Computed values

When Al_{As}^{0} (next to 1 Al, 1 Ga and 2 In) in indium gallium aluminum arsenide In2GaAl3As6 [P31m] (36-atom cell) is calculated with DFT-LDA, the computed widest gap near the Fermi level is 0.232 eV and the computed gap between filled and empty levels is 0.000 eV.
We ran DFT (PBEsol) on CaCu7O12 [Im-3] and found that its density of states within about 0.4 eV of the Fermi level is 0.567 states/eV per atom.
When In3AlGa3P2As5 [Cm] is calculated with hybrid DFT (HSE06), the computed band gap is 1.26 eV.
We ran hybrid DFT (HSE06) on the (010) surface of CdTe [Pbca] (4.6 Å film) and found that its computed band gap is 2.99 eV. In experiments on bulk CdTe (phase not stated), the band gap is 1.44 eV (300 K, direct; zincblende and wurtzite not distinguished).
When C_{i}^{0} in Hf5Nb3CN7 [Pm] (32-atom cell, from the pure elements) is calculated with DFT (PBEsol), the formation energy is 5.00 eV.
When Ti2Co3Cu3 [Fmmm] is calculated with PBEsol+DMFT, the largest lasting moment of a d shell in the paramagnet is 0.089 μB, the largest instantaneous moment of a d shell is 1.625 μB and the mass enhancement of the quasiparticles is 1.203.
When P_{Te} (next to 3 Pd) in hafnium palladium telluride HfPdTe4 [P-3m1] (1 in 16) is calculated with hybrid DFT (HSE06), the density of states within about 0.4 eV of the Fermi level is 0.233 states/eV per atom.
We ran HISS on a sheet of W4SnS10 [Cm] (2 layers) and found that its computed band gap is 0.20 eV.
When Li2PtBr6 [P-31m] is calculated with mBEEF, the hole mass (harmonic mean over directions) is 1.880 m_e.
When the (110) surface of Ta-Nb-Ru compound Ta2NbRu [Fm-3m] (13.5 Å film) is calculated with HISS+SOC (remark: doubtful: it includes the strain energy of another functional's geometry), the surface energy is 2.87 J/m².
We ran HISS on Cd4HgS3Te2 [Cm] and found that its electron effective mass is 0.13 electron masses.
We ran OFR2 on ScNiAl [P-62m] (remark: doubtful: it includes the strain energy of another functional's geometry) and found that its formation energy is -0.65 eV per atom.
We ran mBEEF on SnPtS3Te [P3m1] (remark: doubtful) and found that its density of states within about 0.4 eV of the Fermi level is 0.241 states/eV per atom.
We ran optB86b-vdW on N substituting for O (site 2 of 3) in Mg2CdSn3O6 [P1] (1 in 12) and found that its net spin moment of the cell is 0.957 μB and its largest spin moment on one atom is 0.197 μB.
When Hf_{Ca} (next to 3 Ir and 10 Sn) in Ca-Ru-Ir-Sn compound Ca2RuIrSn4 [Amm2] (1 in 8) is calculated with DFT (r2SCAN), the density of states within about 0.4 eV of the Fermi level is 0.421 states/eV per atom.
When Te_{Sb}^{0} in La6Sb2AsTe3 [P-1] (36-atom cell, from the pure elements) is calculated with DFT (r2SCAN), the formation energy is -0.53 eV.
We ran HSE03 on a 2D form of lithium zinc chloride LiZnCl3 [Cmc2_1] (1 layer) and found that its ionization energy is 8.64 eV.
When a neutral Si vacancy (11-fold site) in Zr2Pt3Si4 [P21/c] (36-atom cell) is calculated with hybrid DFT (HSE06) (remark: doubtful: the cells may differ in a second way, such as a distortion that only some of them made, so their differences needn't come from the stated change), the density of states within about 0.4 eV of the Fermi level is 0.309 states/eV per atom.
We ran hybrid DFT (HSE06) on BaBiSbB2O7 [R3] and found that its density is 5.871 g/cm³, its mean distance to the nearest neighbour is 1.668 Å, its lattice constant a is 5.110 Å, its lattice constant c is 22.58 Å, its mean distance from Sb to its 3 nearest neighbours is 1.955 Å and its mean distance from Bi to its 3 nearest neighbours is 2.062 Å.
When the (010) surface of W-Mo-Co compound W2Mo2Co [Cm] (6.3 Å film) is calculated with EAM (force field), the surface energy is 2.65 J/m².
We ran DFT-LDA on a neutral In vacancy (site 1 of 4) in ScIn4GaN6 [Cm] (36-atom cell) and found that its net spin moment of the cell is 3 μB and its largest spin moment on one atom is 0.818 μB.
We ran DFT (PBEsol) on In_{Au}^{0} in Au-Cu-In-Sn compound Au2Cu3InSn6 [R-3] (24-atom cell, from the pure elements) and found that its formation energy is 0.73 eV.
We ran DFT (r2SCAN) on the (110) surface of ScNiAl4 [P21/m] (7.6 Å film) and found that its density of states within about 0.2 eV of the Fermi level is 0.531 states/eV per atom.
We ran DFT (PBEsol) on Co2Pt5Ni5 [C2/m] and found that its density of states within about 0.4 eV of the Fermi level is 1.304 states/eV per atom, its spin polarisation near the Fermi level is -37.60 % and its largest spin moment on one atom is 1.897 μB.